First-principles data

We ran LAK on r2SCAN geometries on an O atom (bonded to 3 Ga; 2.65 Å from the defect) at interstitial H (charge -1; as H on metal; nearest metals In at 1.9 Å, In at 2.2 Å, Ga at 2.6 Å, Ga at 2.6 Å and Zn at 2.8 Å) in amorphous InGaZnO4 (remark: such values missed their lab check; a learned potential made the glass; usually not the lowest form at this charge) and found that its NQCC C_Q for ¹⁷O is 5.63 MHz.